With r²SCAN, we obtain for monoclinic Li2VO3 (C2/m, no. 12) a ρ of 3.67 g/cm^3, a ΔE vs. competing phases of 46 meV/atom and a cohesion energy of 5.24 eV per atom.

Calculations on orthorhombic La4Co3O9 (Pnma, no. 62) with r²SCAN yield a ρ of 6.67 g/cm^3, a ΔE vs. competing phases of 43 meV/atom and a cohesion energy of 6.17 eV per atom.